We ran GFN1-xTB (tight binding) on monoclinic ZrW2MoSe3S5 (Pm) (uniaxial strain ε = +0.5% along [100]) (remark: doubtful: it relaxed to a cell whose proportions differ from the given one's by over 8%) and found that its energy difference ΔE with respect to the unstrained lattice is 0.146 meV per atom and its applied uniaxial stress (σ > 0 for tension) is 0.581 GPa. When orthorhombic aluminum indium arsenide (Al2InAs3) (Cmc21) (uniaxial strain ε = -1.5% along [001]) is calculated with MACE-MPA-0 (machine-learned potential), the energy difference ΔE with respect to the unstrained lattice is 2.050 meV per atom and the applied uniaxial stress (σ > 0 for tension) is -1.723 GPa. We ran DFT-PBEsol on TiRuSi (Pnma) (+2% uniaxial strain along [010], other dimensions held) and found that its energy difference ΔE with respect to the unstrained lattice is 4.993 meV per atom and its applied uniaxial stress (σ > 0 for tension) is 5.641 GPa. We ran DFT-r2SCAN on stannite-type Cu2CdSnTe4 (+2.4% (110) biaxial strain, out-of-plane dimension fixed) and found that its energy difference ΔE with respect to the unstrained lattice is 11.33 meV per atom and its average in-plane normal stress (+ tensile, − compressive) is 2.408 GPa. We ran PET-OMat-S (machine-learned potential) on monoclinic scandium copper carbide (Sc2CuC2) (C2/m) (uniaxial strain ε = -1% along [001]) (remark: doubtful: it relaxed to a cell whose proportions differ from the given one's by over 8%) and found that its energy difference ΔE with respect to the unstrained lattice is 0.289 meV per atom and its applied uniaxial stress (σ > 0 for tension) is -0.807 GPa. We ran EAM (force field) on L12 AuCu3 (Pm-3m) (sheared by +1.2% between the [001] and [110] axes) and found that its energy difference ΔE with respect to the unstrained lattice is 0.455 meV per atom and its shear stress τ is 0.934 GPa. When orthorhombic InAl3P3Sb (Pmm2) (uniaxial strain ε = +2% along [001]) is calculated with MACE-MPA-0 (machine-learned potential), the energy difference ΔE with respect to the unstrained lattice is 1.782 meV per atom and the applied uniaxial stress (σ > 0 for tension) is 1.215 GPa. We ran SevenNet-0 (machine-learned potential) on tetragonal intermetallic MoPt5Cu4 (P4/mmm) ((001) in-plane biaxial strain of -2%) and found that its energy difference ΔE with respect to the unstrained lattice is 10.04 meV per atom and its average in-plane normal stress (+ tensile, − compressive) is -5.877 GPa. We ran MACE-MPA-0 (machine-learned potential) on cubic intermetallic CrGa (Pm-3m) (uniaxial strain ε = +0.8% along [111]) and found that its energy difference ΔE with respect to the unstrained lattice is 0.514 meV per atom and its applied uniaxial stress (σ > 0 for tension) is 1.400 GPa. When rhombohedral intermetallic Nb7Ni (R-3m) (+1% [11-20] uniaxial strain, lateral dimensions fixed) is calculated with PET-OMat-S (machine-learned potential), the energy difference ΔE with respect to the unstrained lattice is 1.164 meV per atom and the applied uniaxial stress (σ > 0 for tension) is 2.100 GPa. When tetragonal intermetallic Ta2Co (I4/mcm) ((110) in-plane biaxial strain of -1%) is calculated with PET-MAD-S 1.6 (machine-learned potential), the energy difference ΔE with respect to the unstrained lattice is 2.550 meV per atom and the average in-plane normal stress (+ tensile, − compressive) is -2.765 GPa. We ran DFT-PBEsol on CaBi2O6 (P-31m) (+0.5% biaxial strain in the (10-10) plane) and found that its energy difference ΔE with respect to the unstrained lattice is 0.169 meV per atom and its average in-plane normal stress (+ tensile, − compressive) is 0.634 GPa. When monoclinic lanthanum silver selenide (LaAg5Se4) (C2/m) ((100) in-plane biaxial strain of +0.8%) is calculated with SG4, the energy difference ΔE with respect to the unstrained lattice is 0.460 meV per atom and the average in-plane normal stress (+ tensile, − compressive) is 0.418 GPa. When tetragonal cesium silver iodide (Cs3Ag2I) (P4/mmm) (+3% [100] uniaxial strain, lateral dimensions fixed) is calculated with DFT-PBEsol, the energy difference ΔE with respect to the unstrained lattice is 1.959 meV per atom and the applied uniaxial stress (σ > 0 for tension) is 0.538 GPa. When tetragonal intermetallic Co4PtNi4 (I4/mmm) (uniaxial strain ε = +1.2% along [100]) is calculated with SevenNet-l3i5 (machine-learned potential), the energy difference ΔE with respect to the unstrained lattice is 1.337 meV per atom and the applied uniaxial stress (σ > 0 for tension) is 3.057 GPa. We ran EAM (force field) on tetragonal intermetallic TiW2Al5 (P4/mmm) (uniaxial strain ε = +1% along [110]) and found that its energy difference ΔE with respect to the unstrained lattice is 0.545 meV per atom and its applied uniaxial stress (σ > 0 for tension) is 0.970 GPa. When trigonal palladium nickel indium antimonide (PdNi2InSb) (P3m1) ((0001) in-plane biaxial strain of +3%) is calculated with MACE-MPA-0 (machine-learned potential), the energy difference ΔE with respect to the unstrained lattice is 21.24 meV per atom and the average in-plane normal stress (+ tensile, − compressive) is 6.368 GPa. We ran MACE-MPA-0 (machine-learned potential) on B1 terbium monotelluride ((110) in-plane biaxial strain of -1%) and found that its energy difference ΔE with respect to the unstrained lattice is 1.714 meV per atom and its average in-plane normal stress (+ tensile, − compressive) is -0.948 GPa. We ran rMS-RPBEl on orthorhombic lead tin sulfide (Pb2SnS3) (Pmmn) ((001) in-plane biaxial strain of -1%) and found that its energy difference ΔE with respect to the unstrained lattice is 2.699 meV per atom and its average in-plane normal stress (+ tensile, − compressive) is -1.240 GPa. When Nb3Ni4 (I4/mmm) (+1.5% biaxial strain in the (110) plane) is calculated with CHGNet 0.3.0 (machine-learned potential), the energy difference ΔE with respect to the unstrained lattice is 4.324 meV per atom and the average in-plane normal stress (+ tensile, − compressive) is 3.126 GPa. We ran SevenNet-l3i5 (machine-learned potential) on monoclinic lithium lutetium niobium oxide (LiLu2NbO6) (P21/c) ((010) in-plane biaxial strain of -1.6%) and found that its energy difference ΔE with respect to the unstrained lattice is 2.851 meV per atom and its average in-plane normal stress (+ tensile, − compressive) is -2.370 GPa. When tetragonal niobium oxide (Nb4O5) (P42/nmc) ((100) in-plane biaxial strain of +2.4%) is calculated with DFT-PBEsol (remark: doubtful: two programs disagree under PBEsol), the energy difference ΔE with respect to the unstrained lattice is 15.94 meV per atom. When A-gadolinium sesquioxide (sheared by +3.6% between the [11-20] and [1-100] axes) is calculated with rigid-ion Morse (force field), the energy difference ΔE with respect to the unstrained lattice is 1.390 meV per atom and the shear stress τ is 0.832 GPa. We ran MACE-MPA-0 (machine-learned potential) on hemusite (Cu6SnMoS8) (sheared by +5.4% between the [110] and [001] axes) and found that its energy difference ΔE with respect to the unstrained lattice is 4.909 meV per atom and its shear stress τ is 1.448 GPa.